Within RPBE//rev-vdW-DF2, O2 dissociation (O2* → 2 O*) on Ru(0001) with 2.9 preadsorbed C2H5 per nm² (lateral cell area: 1.02 nm²) (remark: the layer rearranges into a higher form than its reference, and a lower one may exist; the search may have missed a lower arrangement of the layer; no saddle, as the path falls straight to the products) is found to have a height of the proposed path's energy maximum above the individually adsorbed products of 3.86 eV.